Computed values

Compound & Symmetry & Case & measured & Theory & Remark & Enthalpy of formation [eV/atom] \\
\hline
NaAg$_{2}$BiTe$_{4}$ & I$\bar{4}$2m & - & - & DFT-PBE & doubtful: it includes the strain energy of another functional's geometry & -0.15 \\
NaThCuS$_{3}$ & Cmcm & - & - & optB86b-vdW & doubtful: it includes the strain energy of another functional's geometry & -1.52 \\
ordered Ge$_{0.4}$Si$_{0.6}$ & Imm2 & - & - & PET-OMAD-S (machine-learned potential) & - & 0.01 \\
Sn$_{2}$Si$_{4}$C$_{5}$Ge & P3m1 & - & - & DFT-PBEsol & doubtful: it includes the strain energy of another functional's geometry & 0.18 \\
MgZrN$_{2}$ & R$\bar{3}$m & - & - & WC & - & -1.73 \\
NiTaNbMo$_{3}$ & Cmm2 & - & - & revPBE & doubtful: it includes the strain energy of another functional's geometry & 0.04 \\
ZrSnSe$_{4}$ & P$\bar{3}$m1 & - & - & DFT-PBE & doubtful: it includes the strain energy of another functional's geometry & -0.83 \\
Sr$_{2}$SnTiO$_{6}$ & Amm2 & - & - & DFT-r2SCAN & doubtful: it includes the strain energy of another functional's geometry & -2.98 \\
La$_{3}$MnBr$_{3}$ & Pm$\bar{3}$m & - & - & PET-OMat-S (machine-learned potential) & not the ground state & -1.14 \\
CuNiRh$_{4}$S$_{8}$ & F$\bar{4}$3m & - & - & MACE-MPA-0 (machine-learned potential) & - & -0.46 \\
Zn2Ga3AlO8 & R-3m & - & - & DFT-PBE & doubtful: it includes the strain energy of another functional's geometry & -1.95 \\
MnFeNi$_{2}$ & C2/m & - & - & MACE-MPA-0 (machine-learned potential) & not the ground state & 0.03 \\
rock-salt YS & Fm$\bar{3}$m & - & - & PET-OMat-S (machine-learned potential) & - & -2.02 \\
δ-WN & - & - & formation enthalpy -24.5 kJ/mol (δ, WC-type, 298 K) & DFT (LDA) & - & -0.51 \\
HfTaC$_{2}$ & R$\bar{3}$m & - & - & SCAN & doubtful: it includes the strain energy of another functional's geometry & -0.91 \\
Ge$_{3}$Sb$_{4}$ & P31c & - & - & DFT (LDA) & - & 0.23 \\
Li$_{2}$Y & Fd$\bar{3}$m & - & - & DFT-PBEsol & - & 0.12 \\
ZrTiVN$_{3}$ & P$\bar{3}$m1 & P-3m1 order with 0% unlike pairs & - & DFT-PBE & - & -1.41 \\
4H-SiC & - & started as P63mc & formation enthalpy -66.6 kJ/mol (4H) & PBE+D3 & doubtful: it includes the strain energy of another functional's geometry & -0.38 \\
RbLaHf$_{2}$S$_{6}$ & P4/mmm & - & - & DFT-PBE & - & -1.67 \\
AlCu & Pm$\bar{3}$m & - & AlCu (C2/m): formation enthalpy -9.5 kcal/mol (298 K) & MACE-MPA-0 (machine-learned potential) & - & -0.15 \\
CaBaSn$_{2}$O$_{6}$ & P4/mmm & - & - & DFT-PBE & - & -2.13 \\
CdCoF$_{4}$ & P4/mmm & - & - & DFT-r2SCAN & doubtful: it includes the strain energy of another functional's geometry & -2.31 \\
ScBiO$_{2}$S & I4mm & - & - & MACE-MPA-0+D3(BJ) (machine-learned potential) & - & -2.14 \\